{"formula": "Ba2SbAs3P2", "sg": "P1", "xc": "HSE06", "density [g/cm³]": 5.027, "mean distance to the nearest neighbour [Å]": 2.558, "lattice constant a [Å]": 5.030, "lattice constant b [Å]": 7.234, "lattice constant c [Å]": 7.292, "mean distance from As to its 2 nearest neighbours [Å]": 2.409}
{"formula": "ordered Ga0.5Al0.25In0.25Te0.25Se0.25S0.5", "sg": "Cm", "xc": "rev-vdW-DF2", "density [g/cm³]": 4.399, "mean distance to the nearest neighbour [Å]": 2.494, "lattice constant a [Å]": 32.99, "lattice constant b [Å]": 3.865, "lattice constant c [Å]": 6.665, "β of the conventional cell [°]": 101.3}
{"formula": "Pd8Zr", "sg": "Immm", "xc": "r2SCAN", "density [g/cm³]": 11.28, "mean distance to the nearest neighbour [Å]": 2.787, "mean distance from Zr to its 12 nearest neighbours [Å]": 2.791}
{"formula": "Ti2AgLi3K4S8", "sg": "P1", "xc": "r2SCAN", "density [g/cm³]": 2.404, "mean distance to the nearest neighbour [Å]": 2.493, "lattice constant a [Å]": 7.246, "lattice constant b [Å]": 8.117, "lattice constant c [Å]": 8.278, "mean distance from Ag to its 3 nearest neighbours [Å]": 2.541}
{"formula": "Cd2Zn2Pd4PtNi3Sc4", "sg": "Fmm2", "xc": "r2SCAN", "density [g/cm³]": 8.830, "mean distance to the nearest neighbour [Å]": 2.711, "lattice constant a [Å]": 8.305, "lattice constant b [Å]": 8.362, "lattice constant c [Å]": 14.43, "mean distance from Pt to its 12 nearest neighbours [Å]": 2.841}
{"formula": "ordered Sr0.5Ca0.5IrIn4", "sg": "Pmm2", "xc": "r2SCAN", "density [g/cm³]": 8.333, "mean distance to the nearest neighbour [Å]": 2.820, "lattice constant a [Å]": 4.323, "lattice constant b [Å]": 8.699, "lattice constant c [Å]": 7.582, "mean distance from Sr to its 13 nearest neighbours [Å]": 3.507}
{"formula": "LuY3S4Te2", "sg": "C2", "xc": "r2SCAN", "density [g/cm³]": 4.604, "mean distance to the nearest neighbour [Å]": 2.763, "lattice constant a [Å]": 6.768, "lattice constant b [Å]": 13.39, "lattice constant c [Å]": 6.766, "β of the conventional cell [°]": 104.0}
{"formula": "TiNbIr2Co2", "sg": "Amm2", "xc": "r2SCAN", "density [g/cm³]": 13.26, "mean distance to the nearest neighbour [Å]": 2.487, "mean distance from Nb to its 11 nearest neighbours [Å]": 2.649, "mean distance from Ti to its 11 nearest neighbours [Å]": 2.642}
{"formula": "CsKRhF6", "sg": "P3m1", "xc": "r2SCAN", "density [g/cm³]": 4.251, "mean distance to the nearest neighbour [Å]": 2.158, "lattice constant a [Å]": 6.002, "lattice constant c [Å]": 4.870, "mean distance from Cs to its 12 nearest neighbours [Å]": 3.053, "mean distance from K to its 12 nearest neighbours [Å]": 3.032}
{"formula": "alpha-LaS2", "sg": "P21/c", "xc": "HSE06", "density [g/cm³]": 4.878, "mean distance to the nearest neighbour [Å]": 2.618, "lattice constant a [Å]": 8.167, "lattice constant b [Å]": 4.132, "lattice constant c [Å]": 8.192, "β of the conventional cell [°]": 90.13, "measured": "LaS2 (cubic): density = 4.9 g/cm³ (theoretical density)"}
{"formula": "Al10Co2NiTi", "sg": "I4/mmm", "xc": "r2SCAN", "density [g/cm³]": 3.998, "mean distance to the nearest neighbour [Å]": 2.468, "lattice constant a [Å]": 5.715, "lattice constant c [Å]": 12.57, "mean distance from Ti to its 12 nearest neighbours [Å]": 2.774, "mean distance from Ni to its 12 nearest neighbours [Å]": 2.778}
{"formula": "ordered Mg0.5Cd0.5B2", "sg": "Pmmm", "xc": "r2SCAN", "density [g/cm³]": 4.822, "mean distance to the nearest neighbour [Å]": 2.040, "mean distance from Mg to its 12 nearest neighbours [Å]": 2.572, "mean distance from Cd to its 12 nearest neighbours [Å]": 2.582}
{"formula": "MnRu4Ir", "sg": "Pm", "xc": "PBEsol", "density [g/cm³]": 13.73, "mean distance to the nearest neighbour [Å]": 2.607, "lattice constant a [Å]": 4.589, "lattice constant b [Å]": 2.655, "lattice constant c [Å]": 6.468, "β of the conventional cell [°]": 90.03}
{"formula": "InAlFe3Si3", "sg": "P-1", "xc": "HSE06", "density [g/cm³]": 6.494, "mean distance to the nearest neighbour [Å]": 2.303, "lattice constant a [Å]": 4.566, "lattice constant b [Å]": 6.412, "lattice constant c [Å]": 7.623, "mean distance from Al to its 13 nearest neighbours [Å]": 2.719}
{"formula": "PdTi2SiGe", "sg": "Pmc21", "xc": "r2SCAN", "density [g/cm³]": 6.612, "mean distance to the nearest neighbour [Å]": 2.473, "lattice constant a [Å]": 3.782, "lattice constant b [Å]": 6.347, "lattice constant c [Å]": 6.337, "mean distance from Si to its 9 nearest neighbours [Å]": 2.574}
{"formula": "ordered PdSe0.5Te0.5S", "sg": "P1", "xc": "rVV10", "density [g/cm³]": 5.923, "mean distance to the nearest neighbour [Å]": 2.378, "lattice constant a [Å]": 5.867, "lattice constant b [Å]": 5.967, "lattice constant c [Å]": 7.746, "mean distance from S to its nearest neighbour [Å]": 2.257}
{"formula": "ordered Mo0.5W0.5O3", "sg": "P4mm", "xc": "r2SCAN", "density [g/cm³]": 5.544, "mean distance to the nearest neighbour [Å]": 1.811, "lattice constant a [Å]": 5.296, "lattice constant c [Å]": 4.013, "mean distance from W to its 5 nearest neighbours [Å]": 1.871, "mean distance from Mo to its 5 nearest neighbours [Å]": 1.856}
{"formula": "ordered MgTa2Se1.5S2.5", "sg": "Pm", "xc": "r2SCAN", "density [g/cm³]": 7.314, "mean distance to the nearest neighbour [Å]": 2.502, "lattice constant a [Å]": 5.846, "lattice constant b [Å]": 3.423, "lattice constant c [Å]": 13.27, "β of the conventional cell [°]": 90.96}
{"formula": "GaZn2NaO4", "sg": "I-42m", "xc": "PBEsol", "density [g/cm³]": 4.848, "mean distance to the nearest neighbour [Å]": 1.936, "lattice constant a [Å]": 4.830, "lattice constant c [Å]": 8.443, "mean distance from Zn to its 4 nearest neighbours [Å]": 1.988}
{"formula": "ordered Mg0.5Zn0.5GaAlO4", "sg": "Imm2", "xc": "PBEsol", "density [g/cm³]": 4.894, "mean distance to the nearest neighbour [Å]": 1.938, "lattice constant a [Å]": 5.777, "lattice constant b [Å]": 5.854, "lattice constant c [Å]": 8.249, "mean distance from Zn to its 4 nearest neighbours [Å]": 1.965}
{"formula": "MgCN2", "sg": "I-42d", "xc": "HSE06", "density [g/cm³]": 1.905, "mean distance to the nearest neighbour [Å]": 1.427, "lattice constant a [Å]": 9.020, "lattice constant c [Å]": 5.515, "mean distance from Mg to its 4 nearest neighbours [Å]": 2.063}
{"formula": "AgCu3O4", "sg": "Fmmm", "xc": "r2SCAN", "density [g/cm³]": 6.443, "mean distance to the nearest neighbour [Å]": 1.945, "lattice constant a [Å]": 5.701, "lattice constant b [Å]": 6.384, "lattice constant c [Å]": 10.27, "mean distance from Ag to its 4 nearest neighbours [Å]": 2.223}
{"formula": "Co3SiGe", "sg": "Cm", "xc": "r2SCAN", "density [g/cm³]": 7.764, "mean distance to the nearest neighbour [Å]": 2.287, "mean distance from Si to its 8 nearest neighbours [Å]": 2.332, "mean distance from Ge to its 8 nearest neighbours [Å]": 2.352}
{"formula": "PbSr2B3P3O15", "sg": "C2", "xc": "HSE06", "density [g/cm³]": 4.396, "mean distance to the nearest neighbour [Å]": 1.611, "lattice constant a [Å]": 11.95, "lattice constant b [Å]": 6.898, "lattice constant c [Å]": 6.854, "β of the conventional cell [°]": 90.02}
{"formula": "ordered Zn0.5Cd0.5GeN2", "sg": "Pc", "xc": "HSE06", "density [g/cm³]": 6.436, "mean distance to the nearest neighbour [Å]": 1.923, "lattice constant a [Å]": 5.303, "lattice constant b [Å]": 5.542, "lattice constant c [Å]": 8.507, "β of the conventional cell [°]": 128.5}
{"formula": "Pb2GeO4", "sg": "Pmc21", "xc": "r2SCAN", "density [g/cm³]": 7.578, "mean distance to the nearest neighbour [Å]": 2.045, "lattice constant a [Å]": 6.542, "lattice constant b [Å]": 8.614, "lattice constant c [Å]": 8.571, "mean distance from Pb to its 3 nearest neighbours [Å]": 2.265}
{"formula": "ordered Cd0.25Hg0.25Zn0.5Te", "sg": "I-4", "xc": "PBEsol", "density [g/cm³]": 6.398, "mean distance to the nearest neighbour [Å]": 2.677, "lattice constant a [Å]": 6.297, "lattice constant c [Å]": 12.49, "mean distance from Hg to its 4 nearest neighbours [Å]": 2.817, "mean distance from Cd to its 4 nearest neighbours [Å]": 2.806}
{"formula": "ordered LuTa0.5Nb0.5O4", "sg": "P2", "xc": "r2SCAN", "density [g/cm³]": 8.758, "mean distance to the nearest neighbour [Å]": 1.967, "lattice constant a [Å]": 5.065, "lattice constant b [Å]": 5.384, "lattice constant c [Å]": 5.254, "β of the conventional cell [°]": 95.86}
{"formula": "Ir3Rh2CoSr3Ge6", "sg": "F222", "xc": "r2SCAN", "density [g/cm³]": 9.048, "mean distance to the nearest neighbour [Å]": 2.583, "lattice constant a [Å]": 5.894, "lattice constant b [Å]": 10.85, "lattice constant c [Å]": 17.68, "mean distance from Rh to its 4 nearest neighbours [Å]": 2.467}
{"formula": "Mg2Ge2SbAs3", "sg": "C2", "xc": "HSE06", "density [g/cm³]": 4.290, "mean distance to the nearest neighbour [Å]": 2.504, "lattice constant a [Å]": 12.79, "lattice constant b [Å]": 6.036, "lattice constant c [Å]": 6.107, "β of the conventional cell [°]": 117.5}
{"formula": "WRb2ClI4Br", "sg": "I4mm", "xc": "r2SCAN", "density [g/cm³]": 4.744, "mean distance to the nearest neighbour [Å]": 2.881, "lattice constant a [Å]": 8.278, "lattice constant c [Å]": 9.989, "mean distance from Br to its nearest neighbour [Å]": 2.477, "mean distance from I to its nearest neighbour [Å]": 2.782}
{"formula": "ordered Hf0.5Zr0.5SiO4", "sg": "I-4", "xc": "PBEsol", "density [g/cm³]": 6.481, "mean distance to the nearest neighbour [Å]": 1.739, "lattice constant a [Å]": 4.726, "lattice constant c [Å]": 10.41, "mean distance from Si to its 4 nearest neighbours [Å]": 1.660}